We ran r2SCAN+rVV10 on the reaction Ru(cymene)(chd·H)* + H2 → RuH(cymene)(chd·H)* + H* (with that H on an atom that held the fragment) on product state of O-H* + Ru(cymene)(chd) → O-Ru(cymene)(chd·H)* on amorphous HfO2 with 6.7 OH per nm² (cell footprint 1.19 nm²) (remark: not checked against measurements; a lower path may exist; one patch of a glass that a learned potential made) and found that its E_a from the adsorbed state is 1.66 eV and its saddle-point energy relative to the isolated reactants is 1.53 eV.
We ran HSE06-D3(BJ)//r2SCAN+rVV10 on the reaction C6H11* + H2O → C6H12O + H* at a full inhibitor layer of 3-hexyne (bound by hexyne + H* → C6H11*; 2.8 per nm²) on wurtzite CoO(0001) with 5.7 bridging OH per nm² (a model of cobalt's native oxide) (1.40 nm² cell) (remark: r2SCAN+rVV10 missed its lab check on layers' densities and losses; a higher saddle may lie on the way; a lower path may exist; includes a rearrangement of the surface) and found that its E_a from the adsorbed state is 2.28 eV.
When the reaction Mo(cht)(CO)3 → C10H7MoO3* + H* (by C-H scission; Mo(cht)(CO)3 = tricarbonyl(cycloheptatriene)molybdenum) on amorphous WO3 surface bearing 4.1 OH groups per square nanometer, a model of the native oxide on W metal (cell footprint 1.46 nm²) is calculated with rev-vdW-DF2//r2SCAN+rVV10 (remark: r2SCAN+rVV10 missed its lab check on barriers; a higher saddle may lie on the way; an unconfirmed saddle; one patch of a glass that a learned potential made), the E_a from the adsorbed state is 2.11 eV and the saddle-point energy relative to the isolated reactants is 1.31 eV.
We ran rev-vdW-DF2//r2SCAN+rVV10 on the reaction OMe* + MoCl5 → Cl* + MoCl4(OMe) on (101) face of α-cristobalite (SiO2) bearing 4.9 OCH3 groups per square nanometer (cell footprint 1.63 nm²) (remark: r2SCAN+rVV10 missed its lab check on barriers; an approximate top, which may be no true saddle) and found that its E_a from the adsorbed state is 1.19 eV and its saddle-point energy relative to the isolated reactants is 0.58 eV.
We ran r2SCAN+rVV10 on the reaction HfCl4 → HfCl3* + Cl* at a full inhibitor layer of bis(dimethylamino)dimethylsilane (bound by SiMe2(NMe2)2 → SiC4H12N* + C2H6N*; 1.3 per nm²) on clean c-TaN(100), distorted (cell footprint 1.54 nm²) (remark: not checked against measurements; its electronic state is in doubt; the ideal slab's distortion is peculiar to this cell) and found that its E_a from the adsorbed state is 0.91 eV and its final-state energy with products adsorbed, relative to reactants at infinite separation is -1.36 eV.
When the reaction Ru(EtCp)(NC4H4) → Ru(NC4H4)* + EtCp* (Ru(EtCp)(NC4H4) = (ethylcyclopentadienyl)(pyrrolyl)ruthenium) on pristine TiN(100) (cell footprint 1.16 nm²) is calculated with optB88-vdW//r2SCAN+rVV10 (remark: r2SCAN+rVV10 missed its lab check on barriers; a lower, reacted state exists; crowded by its periodic images), the E_a from the adsorbed state is 1.56 eV.
When the reaction Ru(cymene)* + H2 → RuH(cymene)* + H* (with that H on an atom that held the fragment) on amorphous MoO3 with 4.1 OH per nm² (a model of molybdenum's native oxide), carrying the product of Ru(cymene)(chd) → Ru(cymene)* + chd (1.46 nm² cell) is calculated with rev-vdW-DF2//r2SCAN+rVV10 (remark: not checked against measurements; a lower path may exist; from a constrained structure, not a true saddle; includes a rearrangement of the surface; one patch of a glass that a learned potential made; the precursor's own reaction is doubtful), the E_a from the adsorbed state is 0.28 eV.
When the reaction Hf(NMe2)4 → C8H23HfN4* + H* (by C-H scission; Hf(NMe2)4 = tetrakis(dimethylamido)hafnium) at a full inhibitor layer of (dimethylamino)trimethylsilane (bound by SiMe3(NMe2) → SiC5H14N* + ½ H2; 2.2 per nm²) on bare (10-10) face of ruthenium (cell footprint 0.92 nm²) is calculated with r2SCAN+rVV10 (remark: not checked against measurements; crowded by its periodic images; its electronic state is in doubt; r2SCAN+rVV10's magnetism here may be an artefact), the E_a from the adsorbed state is 0.80 eV.
We ran rev-vdW-DF2//r2SCAN+rVV10 on the reaction Si-H* + HfCp(NMe2)3 → Si-Hf(NMe2)3* + CpH (HfCp(NMe2)3 = (cyclopentadienyl)tris(dimethylamido)hafnium) on (110)-oriented silicon terminated with one hydrogen per topmost surface atom (cell footprint 1.25 nm²) (remark: r2SCAN+rVV10 missed its lab check on barriers) and found that its E_a from the adsorbed state is 2.16 eV and its saddle-point energy relative to the isolated reactants is 1.57 eV.
When the reaction N-H* + HfCl4 → N-HfCl3* + HCl on (0001) surface of β-Si3N4 bearing 6.0 chlorine atoms and 6.0 NH groups per square nanometer (cell footprint 1.50 nm²) is calculated with r2SCAN+rVV10 (remark: this method missed its lab check on barriers; a lower path may exist), the E_a from the adsorbed state is 3.66 eV and the saddle-point energy relative to the isolated reactants is 3.32 eV.
When the reaction C6H15OSi* + H2 → C6H16OSi + H* at a full inhibitor layer of butyl(dimethylamino)dimethylsilane (bound by SiMe2(nBu)(NMe2) + H* → SiC6H15* + C2H7N; 2.7 per nm²) on a-Al2O3 with an OH site density of 7.2 sites/nm² (cell footprint 1.11 nm²) is calculated with ωB97M-V//r2SCAN+rVV10 (remark: r2SCAN+rVV10 missed its lab check on layers' densities and losses; one patch of a glass that a learned potential made; the slab has a lower form), the E_a from the adsorbed state is 1.99 eV, the saddle-point energy relative to the isolated reactants is 1.85 eV, the final-state energy with products adsorbed, relative to reactants at infinite separation is 1.76 eV, the reaction energy from the separated reactants to the separated products is 2.32 eV and the energy cost of desorbing the volatile by-product is 0.56 eV.
We ran rev-vdW-DF2//r2SCAN+rVV10 on the reaction C2H3O2* → C2H3O* + O* at a full inhibitor layer of acetic acid (bound by AcOH + OH* → C2H3O2* + H2O; 3.8 per nm²) on native-oxide model for ruthenium consisting of a disordered RuO2 layer on Ru(0001) with 3.8 OH per square nanometre (cell footprint 1.57 nm²) (remark: r2SCAN+rVV10 missed its lab check on layers' densities and losses; a lower path may exist; its electronic state is in doubt; one patch of a glass that a learned potential made) and found that its ΔE‡ is 1.95 eV.
We ran HSE06-D3(BJ)//r2SCAN+rVV10 on the reaction SiCl4 → SiCl3* + Cl* (opening one of the surface's Si-Ge bonds) on Si0.5Ge0.5(100)-(2×1), with one Cl on each dimer atom (1.22 nm² cell) (remark: r2SCAN+rVV10 missed its lab check on barriers; one random arrangement of the alloy) and found that its E_a from the adsorbed state is 3.11 eV and its saddle-point energy relative to the isolated reactants is 2.76 eV.
We ran optB88-vdW//r2SCAN+rVV10 on the reaction CoCp2 → C10H9Co* + H* (by C-H scission; CoCp2 = bis(cyclopentadienyl)cobalt) at a full inhibitor layer of acetic acid (bound by AcOH → C2H3O2* + ½ H2; 6.8 per nm²), less one molecule per cell, on bare (0001) face of cobalt (cell footprint 1.47 nm²) (remark: not checked against measurements; its electronic state is in doubt; the inhibitors move aside, over an unknown barrier) and found that its E_a from the adsorbed state is 1.30 eV.